Computed values

PET-MAD-S 1.6 (machine-learned potential) run on C15 MgCu2, neutral Cu vacancy defect (VCu), copper-rich, 24 atoms/cell finished: formation enthalpy = 1.2 eV
RPBE run on trigonal Ru9Hg3BC2 in P-3m1 finished: DOS near EF (about ±0.4 eV) = 1.099 states/eV per atom, spin polarization ratio near the Fermi energy = -16.00 %, largest atomic spin magnetic moment = 0.313 Bohr magnetons
r2SCAN meta-GGA run on SnGe3 in P3m1 finished: DOS near EF (about ±0.4 eV) = 0.072 states/eV per atom
DFT (PBEsol) run on lithium fluoride (110), film thickness 4.3 Å finished: electron affinity χ = 1.1 eV [experiment: LiF (Fm-3m): electron affinity = 1 eV (nanostructure, 15 nm nanocrystalline film on Si(001), not epitaxial, (e)]
PET-OMat-S (machine-learned potential) run on monoclinic CaGa2C2 in P2/m finished: K0 = 93 GPa
DFT-LDA run on tetragonal Rb2CaCdCl6 in P4/mmm finished: mass per unit volume = 3.251 g/cm³, average nearest-neighbour interatomic distance = 2.772 Å, avg. distance from Ca to its 6 NNs = 2.602 Å, avg. distance from Cd to its 6 NNs = 2.553 Å
DFT (PBE) run on trigonal lanthanum yttrium oxide (11-20) in P3m1, film thickness 7.6 Å finished: VBM depth below vacuum = 4.2 eV
revPBE run on monoclinic ordered W0.6Mo0.4 (100) in C2/m, film thickness 12.8 Å (remark: doubtful: it includes the strain energy of another functional's geometry) finished: surface formation energy = 3.3 J/m²
DFT-LDA run on monoclinic HfMoAs4 in Cm, Sb substituting for As (SbAs) (next to 3 As, 2 Hf and 3 Mo), 1-in-24 replacement (remark: doubtful: it includes the strain energy of another functional's geometry) finished: energy of substitution = 0.5 eV
rev-vdW-DF2 run on BAs in P3m1, sheet, 1 layer finished: average nearest-neighbour interatomic distance = 1.956 Å, thickness t measured between outermost atomic centres = 0.000 Å, lattice parameter a = 3.388 Å
RPBE run on monoclinic CuIn2 (010) in C2/m, film thickness 6.9 Å (remark: doubtful) finished: DOS near EF (about ±0.2 eV) = 0.414 states/eV per atom
r2SCAN meta-GGA run on orthorhombic PtPdGe2 in Pmn2_1 finished: DOS near EF (about ±0.2 eV) = 0.235 states/eV per atom
DFT (PBEsol) run on tetragonal ordered Al0.5In0.5P in P-4m2 finished: atomic volume = 23 Å³ per atom
DFT (PBE) run on rutile iridium oxide, N substituting for O (NO), 1-in-16 replacement finished: DOS near EF (about ±0.4 eV) = 0.468 states/eV per atom
DFT (PBE) run on Lu3Pt2NiBi3 in Imm2, (010) surface, 20.6 Å film finished: E_vac − EF = 3.6 eV
DFT (PBEsol) run on rhombohedral ordered Hf0.5Zr0.5 in R-3m, neutral Zr vacancy defect (VZr), zirconium-rich, 32 atoms/cell finished: formation enthalpy = 2.2 eV